Computed values

According to PBEsol, a neutral N vacancy (VN) (next to 4 Al) in trigonal GaAl3N2As2 [P3m1, No. 156] (32-atom simulation cell) has an electronic density of states near the Fermi level (within about 0.4 eV) of 0.196 states/eV per atom. At the LDA level, a neutral In-on-Ag antisite defect (InAg) in cubic Ca2AgIn [Fm-3m, No. 225] (32-atom simulation cell) shows an electronic density of states near the Fermi level (within about 0.4 eV) of 0.612 states/eV per atom. At the N12 level, a neutral Ti-on-Ir antisite defect (TiIr) in orthorhombic TiIrP [Pnma, No. 62] (24-atom simulation cell) shows an electronic density of states near the Fermi level (within about 0.4 eV) of 0.563 states/eV per atom. At the OFR2 level, a neutral Sn vacancy (site 2 of 4) in Sn4Ge11Si [P3m1] (48-atom cell) shows an electronic density of states near the Fermi level (within about 0.4 eV) of 0.156 states/eV per atom. According to PBEsol, N substituting for C (next to 1 Si and 3 Ti) in WTiSi3C5 [P3m1] (1 in 20) (remark: doubtful: the cells may differ in a second way, such as a distortion that only some of them made, so their differences needn't come from the stated change) has an electronic density of states near the Fermi level (within about 0.4 eV) of 0.302 states/eV per atom. At the PBEsol level, Fe substituting for Mn in MnGaAl [Amm2] (1 in 12) shows an electronic density of states near the Fermi level (within about 0.4 eV) of 0.536 states/eV per atom, a spin polarization ratio near the Fermi energy of -3.10 %, a total magnetization of the cell of 14.1 μ_B and a maximum local spin moment of 1.530 μ_B. At the HSE12s level, a neutral Au-on-Sn antisite defect (AuSn) in trigonal Zr6AuSn2 [P31m, No. 157] (27-atom simulation cell) shows an electronic density of states near the Fermi level (within about 0.4 eV) of 0.848 states/eV per atom. According to r²SCAN, a Te-for-Bi substitution (TeBi) in cubic CuZnBi [F-43m, No. 216] (doped with 6.25% tellurium) (remark: doubtful) has an electronic density of states near the Fermi level (within about 0.4 eV) of 0.309 states/eV per atom.